When an isolated sheet of HfSSe (#156) (N = 3 layers) is calculated with rSCAN (remark: doubtful), the E_vac − E_VBM is 6.01 eV. We ran TPSS on a neutral Al vacancy (6-fold site) in Pt2Al3 (#164) (30-atom simulation cell) and found that its density of states N(E) averaged over approximately EF ± 0.4 eV is 0.226 states/eV per atom. When P substituting for C in CSi7 (P-4m2) (1 in 4) is calculated with GFN1-xTB (tight binding), the density of states N(E) averaged over approximately EF ± 0.4 eV is 0.122 states/eV per atom. We ran DFT-r2SCAN on W3ZrGeSi4 (#8) and found that its formation energy per atom is -0.06 eV/atom.